Q: What does GGA-PBEsol give for the band of the antisymmetric Si-N stretch of N bonded to Hf and two Si (3 modes per cell) at the reacting site after the step HfCl4 → HfCl3* + Cl* on clean β-Si3N4(0001) surface (1.5 nm² supercell) (remark: the product may have lower forms)?
A: The average length of the bonds undergoing the stretching vibration is 1.730 Å.